Simulation summary

When AuSb3I12Br8Cl24 (space group P-1) is calculated with r2SCAN, the r2SCAN electronic dielectric constant is 7.34.

We ran PBEsol on Pt3Bi2Sb (space group Cmcm) and found that its average volume per atom is 21.9 Å^3/atom.